First-principles data

At the r2SCAN level, Zr$_2$ZnSrN$_4$ in Cmcm, orthorhombic shows an average QTAIM charge of Sr of 1.49 e, an average QTAIM charge of Zn of 0.95 e, an average QTAIM charge of Zr of 2.33 e and an average QTAIM charge of N of -1.78 e. According to r2SCAN+rVV10 shifted to the HSE06 gap, MnBa$_2$TeSe$_2$ in Pnma, orthorhombic has a n(0) of 2.40, a high-frequency dielectric constant of 5.77, an index of refraction n for 589 nm light of 2.59, an optical anisotropy Δn in the long-wavelength limit of 0.052, a Δn(589 nm) of 0.090 and an absorption threshold for vertical transitions at α = 1 μm⁻¹ of 2.82 eV. At the r2SCAN level, Al$_3$Au$_2$Ca$_2$ in C2/m, monoclinic shows a CIELAB lightness L* of 81, an a* value of 2, a CIE b* of -1 and a chroma (C*$_{ab}$) of 2. According to r2SCAN+rVV10, PrCaKBr$_6$ in P-31c, trigonal has a splitting of the top two valence bands of 0.00 eV. At the HSE06 level, C$_9$H$_{10}$AsNO$_4$ in P-1, triclinic shows a theoretical minimum direct band gap of 3.99 eV and a theoretical band-gap energy (incl. SOC) of 3.97 eV. According to r2SCAN, CuNiBaGe in R3m, rhombohedral has an EFG V$_{zz}$ (Ba) of -19.1 ×10²¹ V/m², an asymmetry parameter η of the Ba EFG tensor of 0.00, an absolute value of the nuclear quadrupole coupling constant of barium of 109 MHz, a highest pure quadrupole resonance frequency of barium of 54.5 MHz, an EFG V$_{zz}$ (Ni) of 2.81 ×10²¹ V/m² and an asymmetry parameter η of the Ni EFG tensor of 0.00. According to HSE06, Ag2Mg3Br8 in C2/m has a theoretical band-gap energy of 4.18 eV. According to r2SCAN+rVV10, PdPbCl$_4$ in I-4m2, tetragonal has a CBM effective mass of 0.99 m_0. According to HSE06, C$_9$H$_3$Co$_2$FO$_6$ in C2/c, monoclinic has a theoretical minimum direct band gap of 4.30 eV. According to r2SCAN+rVV10 shifted to the HSE06 gap, MnN$_2$Cl$_2$ in C2/m, monoclinic has an absorption threshold for vertical transitions at α = 1 μm⁻¹ of 5.26 eV, a theoretical excess of the optical onset over the energy gap of 0.04 eV, an absorption threshold for vertical transitions at α = 10 μm⁻¹ of 6.81 eV, a 589 nm absorption coefficient due to k-conserving transitions of 0.00 per μm and a η$_{max}$ of an ideal 0.5 μm thick solar cell (direct transitions only) of 0.0 %. According to r2SCAN, V2Ni3Si in R-3m has an average volume of vanadium atoms by Bader partitioning of 10.6 Å3, an average volume of nickel atoms by Bader partitioning of 12.4 Å3 and an average volume of silicon atoms by Bader partitioning of 12.2 Å3. According to r2SCAN, Pd5Pt in Cmmm has an ε$_1$ at 633 nm of -19 and an imaginary dielectric function ε$_2$(633 nm) of 19. At the r2SCAN level, Sn$_3$Pt$_2$Sc$_3$ in P-62m, hexagonal shows an average volume of scandium atoms by Bader partitioning of 11.0 Å3, an average volume of platinum atoms by Bader partitioning of 25.8 Å3 and an average volume of tin atoms by Bader partitioning of 26.1 Å3. At the r2SCAN level, Rh6Al5Si in Immm shows a Rh–Si nearest-neighbor distance of 2.53 Å and a Rh–Al nearest-neighbor distance of 2.56 Å. According to r2SCAN, PdV$_{12}$Si$_3$ in Pmmm, orthorhombic has an electron occupation of the 3d subshell per vanadium atom of 4.0, a centroid of the occupied V 3d PDOS (E$_F$ = 0) of -1.64 eV, an electron occupation of the 4d subshell per palladium atom of 9.0, a centroid of the occupied Pd 4d PDOS (E$_F$ = 0) of -4.80 eV, an electron occupation of the 3p subshell per silicon atom of 3.2 and a centroid of the occupied Si 3p PDOS (E$_F$ = 0) of -3.65 eV. At the r2SCAN level, Pd$_9$Fe$_2$Mg in P4/mmm, tetragonal (remark: metallic, and in good metals electrons carry most of the heat) shows a K/G of 2.82, a compressional wave velocity of 4.89 km/s, a transverse sound velocity of 2.40 km/s, a Debye-averaged speed of sound of 2.70 km/s, a Debye temp. of 328 K and a minimum lattice thermal conductivity of 0.90 W/(m K).